We ran HSE06 on r2SCAN+rVV10 geometries on a free-standing ZrO$_{2}$ slab (parent phase: polar orthorhombic Pca21, orientation: (011), cation layers: 8) (P ∥ c, 3 × (O → NH) per face, 38 Å² cell) (remark: not checked against measurements; it may have no barrier to the lower form; sensitive to the arrangement of H; only metastable) and found that its vacuum level on the side the polarization points toward minus that on the opposite side is -1.11 eV.
When a free-standing Hf$_{0.5}$Zr$_{0.5}$O$_{2}$ slab (parent phase: polar orthorhombic Pca21, orientation: (011), cation layers: 8) (polar direction c, Hf/Zr/Hf/Zr plane sequence, each surface loses 3 O and gains as many NH per 37 Å² cell) is calculated with LDA on r2SCAN+rVV10 geometries (remark: not checked against measurements; it may have no barrier to the lower form; sensitive to the arrangement of H; only metastable), the vacuum level on the side the polarization points toward minus that on the opposite side is -0.69 eV.
When a free-standing HfO$_{2}$ slab (parent phase: polar orthorhombic Pca21, orientation: (001), cation layers: 6) (polarized along c, with NH$_{2}$⁻ and H⁺ bound to the positive and negative surfaces respectively, each at a coverage of 1 per 26 Å²) is calculated with r2SCAN+rVV10 (remark: not checked against measurements; sensitive to the arrangement of H), the vacuum level on the side the polarization points toward minus that on the opposite side is -1.31 eV.